First-principles data

Crystal  Symmetry  System  Theory  Remark  Result
Ag<sub>2</sub>Cl<sub>6</sub>InNa  R3  -  optB88-vdW  -  formation enthalpy -1.17 eV/atom
Al<sub>4</sub>NiRu<sub>2</sub>  R-3m  -  HSE06  -  calculated energy band gap 0.00 eV
CaCrF6  Fm-3m  -  r2SCAN  -  calculated density 2.527 g/cc; mean NN distance 1.881 angstrom; unit-cell edge length a 8.151 angstrom; average Cr-site bond length (6 nearest neighbors) 1.828 angstrom
SrAg2SeTe  P3m1  -  HSE06  -  calculated direct band gap 1.206 eV; reciprocal of the direction-averaged inverse hole effective mass 0.300 m_0
AgIr<sub>2</sub>Rh<sub>3</sub>  P3m1  -  vdW-DF  -  mean density of states in a window of roughly ±0.2 eV centred on E<sub>F</sub> 1.305 states/eV per atom
ordered Zn<sub>0.5</sub>Cd<sub>0.5</sub>GePAs  C2  sheared by +4.5% between the [010] and [100] axes  r2SCAN  -  reciprocal of the direction-averaged inverse hole effective mass 0.153 m_0; energy relative to the unstrained structure 7.787 meV per atom; shear stress 2.457 GPa
CGaLaScY  Pmmm  +1.6% (001) biaxial strain, out-of-plane dimension fixed  r2SCAN  -  mean density of states in a window of roughly ±0.4 eV centred on E<sub>F</sub> 0.445 states/eV per atom; energy relative to the unstrained structure 6.192 meV per atom; direction-averaged in-plane stress σ<sub>ip</sub> (positive for tension) 2.652 GPa
Cu<sub>5</sub>MgSn  P4/mmm  -  PET-OMat-S (machine-learned potential)  -  single-crystal elastic constant C11 91.31 GPa; single-crystal elastic constant C12 93.97 GPa; single-crystal elastic constant C13 71.97 GPa; single-crystal elastic constant C33 135.5 GPa; single-crystal elastic constant C44 27.97 GPa
Cl<sub>2</sub>Co  -  free-standing 2D crystal  PBEsol  -  magnetization M 1.00 μ_B/atom
Mn<sub>2</sub>N  P4<sub>2</sub>/mnm  -  r2SCAN  -  R at 589 nm 51.79 %; refractive index at a wavelength of 589 nm 3.421; extinction coefficient k at 589 nm 2.973; refractive index at a wavelength of 193 nm 1.241; extinction coefficient k at 193 nm 1.451
ordered AlAs<sub>0.5</sub>Sb<sub>0.5</sub>  Aem2  -  HSE06  -  calculated direct band gap 1.685 eV
ordered Mg<sub>0.5</sub>Zn<sub>0.375</sub>Cd<sub>0.125</sub>S  C2  -  PBEsol  -  effective mass of electrons 0.21 m_0
CsZnP  P-6m2  -2.4% uniaxial strain along [1-100], other dimensions held  r2SCAN+D3(BJ)  -  reciprocal of the direction-averaged inverse hole effective mass 0.279 m_0; energy relative to the unstrained structure 5.525 meV per atom; longitudinal stress in uniaxial tension (+) or compression (−) -2.696 GPa
NiTa  Pm-3m  at the lattice parameters of TaCu  MS2  doubtful  average Fermi velocity 3.378 10⁵ m/s
Br<sub>6</sub>InTi  R-3  -  r2SCAN  -  mean density of states in a window of roughly ±0.2 eV centred on E<sub>F</sub> 0.345 states/eV per atom
Fe<sub>2</sub>HfIn  P4/mmm  -  MS0  -  magnetization M 0.89 μ_B/atom